First-principles data

chromium(II,III) oxide [I41/amd, No. 141]
functional: r2SCAN+U
crystal density: 5.02 g/cm3
formation energy with respect to competing phases: 81 meV per atom

MoCo3Ni3 [R3, No. 146]
functional: r2SCAN
crystal density: 9.43 g/cm3
formation energy with respect to competing phases: 94 meV per atom
cohesive energy E_c: 4.76 eV/atom
electronic density of states at the Fermi level N(E_F): 0.67 per eV per atom

PtIn2Te5 [P-3m1, No. 164]
functional: r2SCAN+rVV10
crystal density: 7.76 g/cm3
formation energy with respect to competing phases: 44 meV per atom
cohesive energy E_c: 3.37 eV/atom
electronic density of states at the Fermi level N(E_F): 0.31 per eV per atom

Ti3Ge [Fm-3m, No. 225]
functional: r2SCAN
crystal density: 5.63 g/cm3
cohesive energy E_c: 4.80 eV/atom
electronic density of states at the Fermi level N(E_F): 0.437 per eV per atom

Fe3MoO6 [Cm, No. 8]
functional: r2SCAN+U
crystal density: 5.12 g/cm3
formation energy with respect to competing phases: 46 meV per atom

marcasite-type nickel diselenide
functional: r2SCAN+rVV10
crystal density: 6.54 g/cm3
cohesive energy E_c: 3.78 eV/atom
measured: density = 6.73 g/cm³ (marcasite, from X-ray cell)

Ge3MoN4 [P63, No. 173]
functional: r2SCAN
crystal density: 4.03 g/cm3
formation energy with respect to competing phases: 372 meV per atom
cohesive energy E_c: 4.45 eV/atom

Bi2WO7 [P2]
functional: r2SCAN+rVV10
crystal density: 8.22 g/cm3
formation energy with respect to competing phases: 55 meV per atom
cohesive energy E_c: 5.01 eV/atom

Sc3Ti5Ni8 [Pm-3m, No. 221]
functional: r2SCAN
crystal density: 6.16 g/cm3
formation energy with respect to competing phases: 78 meV per atom
cohesive energy E_c: 4.90 eV/atom
electronic density of states at the Fermi level N(E_F): 1.07 per eV per atom

KCuHfS3 [Cmcm]
functional: r2SCAN
crystal density: 4.89 g/cm3
formation energy with respect to competing phases: -74 meV per atom
cohesive energy E_c: 4.81 eV/atom

GaZr2MoN5 [P1, No. 1]
functional: r2SCAN
crystal density: 6.29 g/cm3
formation energy with respect to competing phases: 31 meV per atom
electronic density of states at the Fermi level N(E_F): 0.07 per eV per atom

Fe3Ga5O12 [P-3m1, No. 164]
functional: r2SCAN
crystal density: 5.68 g/cm3
formation energy with respect to competing phases: 105 meV per atom
cohesive energy E_c: 4.95 eV/atom

BaPdAl2O5 [Ama2, No. 40]
functional: r2SCAN
crystal density: 4.80 g/cm3
formation energy with respect to competing phases: 91 meV per atom
cohesive energy E_c: 5.68 eV/atom

GaO(CO2)F [P63mc]
functional: r2SCAN+rVV10
crystal density: 3.20 g/cm3
formation energy with respect to competing phases: 152 meV per atom
cohesive energy E_c: 5.15 eV/atom

Ba2MnAuTe2F3 [Cm, No. 8]
functional: r2SCAN+rVV10
crystal density: 6.22 g/cm3
cohesive energy E_c: 4.55 eV/atom
electronic density of states at the Fermi level N(E_F): 0.102 per eV per atom

Zn3SnO5 [Pmn21, No. 31]
functional: r2SCAN+rVV10
crystal density: 6.19 g/cm3
formation energy with respect to competing phases: 13 meV per atom
cohesive energy E_c: 4.28 eV/atom